PET-OMat-S (machine-learned potential) run on TaWN2 (P-6m2), -1.2% biaxial strain in the (0001) plane finished: lowest optical phonon frequency at Γ (imaginary shown as negative) = 118.0 cm-1
r2SCAN run on Al1 B1 Cu2 Se4 (I4̄) finished: lowest optical phonon frequency at Γ (imaginary shown as negative) = 67.04 cm-1
GFN1-xTB (tight binding) run on MoCu8 (I4/mmm) finished: lowest optical phonon frequency at Γ (imaginary shown as negative) = -37.86 cm-1
PBEsol run on Fe5 Hg1 (Cmmm) finished: lowest optical phonon frequency at Γ (imaginary shown as negative) = 75.41 cm-1